DFT results

| Crystal | Space group | Case | Theory | Remark | Theoretical band gap Eg [eV] |
|---|---|---|---|---|---|
| TiAl2 | Cmmm | +6.75% shear strain between [100] and [001] | HSE06 hybrid DFT | - | 0.00 |
| MgPb5 | No. 189 | - | TM | - | 0.00 |
| Ti3Nb2Zn | Cmmm | on the lattice of Ti3Mo2Zn | SG4 | - | 0.00 |
| In4AuSb2As3 | No. 44 | - | HSE06 hybrid DFT | - | 0.00 |
| Hf3SiO8 | No. 121 | - | DD-RSH-CAM | - | 7.51 |
| KCuCl2 | No. 166 | under biaxial strain of +2% in the (0001) plane, other dimensions fixed | TASK | - | 4.76 |
| ZrPt2S5Se | Cm | - | optB86b-vdW | - | 0.32 |
| ZrWSe3Te | No. 156 | - | rVV10 | doubtful: a label or description may not fit the structure that was computed | 0.00 |
| HfPd2Cu | No. 139 | - | HSE06 hybrid DFT | - | 0.00 |
| Pt5Au | No. 123 | under biaxial strain of +2.4% in the (001) plane, other dimensions fixed | WC | - | 0.00 |
| Re2MoS3Se2Te | Cm | - | r²SCAN+D3(BJ) | - | 0.26 |
| ordered Si1.5Ge0.5C | No. 44 | - | HSE06 hybrid DFT | - | 0.00 |
| MgS2 | No. 205 | ε_biax = +1% in the (001) plane | HSE06 hybrid DFT | doubtful: the step to a band edge, which was taken from another method's bands, may not hold here | 3.54 |
| potassium hexafluorotantalate | No. 166 | in the unit cell of TlTaF6 | GW (G0W0@HSE06) | - | 11.49 |
| KTlS | No. 156 | - | HSE06 hybrid DFT | - | 2.24 |
| Cu2InGaSe4 | I-4 | - | GW (G0W0@r²SCAN) | - | 0.47 |